ScTaO4 (scandium tantalum oxide) in Pmn21, No. 31 was studied in DFT-r2SCAN (remark: doubtful), where its directionally averaged hole effective mass (harmonic mean) equals 3.863 m_0.